First-principles data

Formula  Symmetry  System  Method  ¹⁴N Fermi contact hyperfine constant [MHz]  Dipolar hyperfine coupling T of ¹⁴N (A∥ = A_iso + 2T) [MHz]  net spin within the atom's Voronoi cell [electrons]
β-Si3N4  P63/m  C on N's site next to C on Si's site, charge 0, spin 1/2, on the N site with 3 Si at a mean 1.73 Å, about Cs symmetry, nucleus: N with 1 C at 1.53 Å and 2 Si at 1.77 Å, 2.51 Å from the atom with the most spin, mean of 2 alike  DD-PBE0 on HSE06 geometries  10.3  1.66  0.028